Calculations on CrVO4-type thallium(III) phosphate with the Bethe-Salpeter equation (on r2SCAN's bands) yield an E_b^BSE (lowest singlet exciton) of 0.346 eV, an exciton singlet–triplet splitting of 34.4 meV and an energy difference ΔE between the first non-dark singlet state and the lowest singlet state of 0.000 meV.
With the Bethe-Salpeter equation (on r2SCAN's bands), we obtain for monoclinic P₄O₈ (tetraphosphorus octoxide) (space group C2/c) an E_b^BSE (lowest singlet exciton) of 1.743 eV, an exciton singlet–triplet splitting of 1283.1 meV, a first bright exciton's oscillator strength in its most strongly absorbed polarisation of 1.85 per nm³, a total oscillator strength of the lowest bright exciton of 0.62 per nm³, an energy difference ΔE between the first non-dark singlet state and the lowest singlet state of 0.000 meV and a first bright exciton energy above S_1 of 0.000 meV.
With the Bethe-Salpeter equation (on r2SCAN's bands), we obtain for SrAlF5 (space group P21/c) an E_b^BSE (lowest singlet exciton) of 1.488 eV, an exciton singlet–triplet splitting of 195.8 meV and an energy difference ΔE between the first non-dark singlet state and the lowest singlet state of 0.000 meV.
Calculations on anatase-type ZrO2 (space group I41/amd) (gap: G0W0) with the Bethe-Salpeter equation (on r2SCAN's bands) yield an E_b^BSE (lowest singlet exciton) of 0.552 eV, a first bright exciton energy above S_1 of 0.000 meV, an energy difference ΔE between the first non-dark singlet state and the lowest singlet state of 0.000 meV, a total oscillator strength of the lowest bright exciton of 5.27 per nm³, a first bright exciton's oscillator strength in its most strongly absorbed polarisation of 7.9 per nm³ and an exciton singlet–triplet splitting of 60.1 meV.
With the Bethe-Salpeter equation (on r2SCAN's bands), we obtain for Na2HgS2 (space group Pbca) an E_b^BSE (lowest singlet exciton) of 0.562 eV, an energy difference ΔE between the first non-dark singlet state and the lowest singlet state of 0.000 meV and a first bright exciton energy above S_1 of 0.000 meV.
With the Bethe-Salpeter equation (on r2SCAN's bands), we obtain for YBiO3 (space group R3c) an E_b^BSE (lowest singlet exciton) of 0.434 eV, an exciton singlet–triplet splitting of 183.6 meV, a first bright exciton's oscillator strength in its most strongly absorbed polarisation of 8.7 per nm³, a total oscillator strength of the lowest bright exciton of 5.80 per nm³, an energy difference ΔE between the first non-dark singlet state and the lowest singlet state of 0.000 meV and a first bright exciton energy above S_1 of 0.000 meV.
Calculations on rhombohedral Rb₂Sn(OH)₆ (rubidium hexahydroxostannate) (space group R-3) with the Bethe-Salpeter equation (on r2SCAN's bands) yield an E_b^BSE (lowest singlet exciton) of 0.910 eV, an exciton singlet–triplet splitting of 361.9 meV, a first bright exciton's oscillator strength in its most strongly absorbed polarisation of 4.684 per nm³, a total oscillator strength of the lowest bright exciton of 1.56 per nm³, an energy difference ΔE between the first non-dark singlet state and the lowest singlet state of 158 meV and a first bright exciton energy above S_1 of 158 meV.
With the Bethe-Salpeter equation (on r2SCAN's bands), we obtain for trigonal Pr₂O₂Se (praseodymium oxyselenide) (space group P-3m1) an E_b^BSE (lowest singlet exciton) of 0.256 eV, an exciton singlet–triplet splitting of 28.5 meV and an energy difference ΔE between the first non-dark singlet state and the lowest singlet state of 0.000 meV.
With the Bethe-Salpeter equation (on r2SCAN's bands), we obtain for ZnSb2O4 (space group P42/mbc) an E_b^BSE (lowest singlet exciton) of 0.488 eV, an exciton singlet–triplet splitting of 242.6 meV, a first bright exciton's oscillator strength in its most strongly absorbed polarisation of 3.1 per nm³, a total oscillator strength of the lowest bright exciton of 1.05 per nm³, an energy difference ΔE between the first non-dark singlet state and the lowest singlet state of 209 meV and a first bright exciton energy above S_1 of 282 meV.
Calculations on orthorhombic Ti₃SnO₈ (space group Cmmm) (gap: G0W0) with the Bethe-Salpeter equation (on r2SCAN's bands) yield an E_b^BSE (lowest singlet exciton) of 0.304 eV, an energy difference ΔE between the first non-dark singlet state and the lowest singlet state of 206 meV and an exciton singlet–triplet splitting of 11.9 meV.
Calculations on orthorhombic CsZnI₃ (space group Cmc2₁) (gap: G0W0) with the Bethe-Salpeter equation (on r2SCAN's bands) yield an E_b^BSE (lowest singlet exciton) of 0.568 eV, a first bright exciton energy above S_1 of 8 meV, an energy difference ΔE between the first non-dark singlet state and the lowest singlet state of 8 meV, a total oscillator strength of the lowest bright exciton of 1.03 per nm³, a first bright exciton's oscillator strength in its most strongly absorbed polarisation of 3.1 per nm³ and an exciton singlet–triplet splitting of 255.2 meV.
Calculations on tetragonal Ba₂ZnGe₂O₇ (space group P-42₁m) with the Bethe-Salpeter equation (on r2SCAN's bands) yield an E_b^BSE (lowest singlet exciton) of 0.676 eV, an exciton singlet–triplet splitting of 269.9 meV, a first bright exciton's oscillator strength in its most strongly absorbed polarisation of 2.5 per nm³, a total oscillator strength of the lowest bright exciton of 1.65 per nm³, an energy difference ΔE between the first non-dark singlet state and the lowest singlet state of 69 meV and an energy difference ΔE between the lowest bright exciton and the lowest singlet state of 69 meV.
Calculations on orthorhombic SrTeO₄ (strontium tellurate) (space group Pbcn) with the Bethe-Salpeter equation (on r2SCAN's bands) yield an E_b^BSE (lowest singlet exciton) of 1.041 eV, an exciton singlet–triplet splitting of 269.0 meV, a first bright exciton's oscillator strength in its most strongly absorbed polarisation of 2.3 per nm³, a total oscillator strength of the lowest bright exciton of 0.78 per nm³, an energy difference ΔE between the first non-dark singlet state and the lowest singlet state of 20 meV and a first bright exciton energy above S_1 of 544 meV.
Calculations on elpasolite K₂NaScF₆ (space group Fm-3m) with the Bethe-Salpeter equation (on r2SCAN's bands) yield an E_b^BSE (lowest singlet exciton) of 3.618 eV, an exciton singlet–triplet splitting of 223.5 meV, a first bright exciton's oscillator strength in its most strongly absorbed polarisation of 0.8 per nm³, a total oscillator strength of the lowest bright exciton of 0.83 per nm³, an energy difference ΔE between the first non-dark singlet state and the lowest singlet state of 294 meV and a first bright exciton energy above S_1 of 294 meV.
With the Bethe-Salpeter equation (on r2SCAN's bands), we obtain for cubic Zn₄B₆O₁₃ (space group I-43m) an E_b^BSE (lowest singlet exciton) of 0.855 eV, an exciton singlet–triplet splitting of 301.3 meV, a first bright exciton's oscillator strength in its most strongly absorbed polarisation of 3.19 per nm³, a total oscillator strength of the lowest bright exciton of 3.19 per nm³, an energy difference ΔE between the first non-dark singlet state and the lowest singlet state of 0.000 meV and a first bright exciton energy above S_1 of 0.000 meV.
With the Bethe-Salpeter equation (on r2SCAN's bands), we obtain for orthorhombic LiH₂PO₄ (lithium dihydrogen phosphate) (space group Pna2₁) an E_b^BSE (lowest singlet exciton) of 1.315 eV, an exciton singlet–triplet splitting of 260.9 meV, a first bright exciton's oscillator strength in its most strongly absorbed polarisation of 0.35 per nm³, a total oscillator strength of the lowest bright exciton of 0.12 per nm³, an energy difference ΔE between the first non-dark singlet state and the lowest singlet state of 0.000 meV and a first bright exciton energy above S_1 of 348 meV.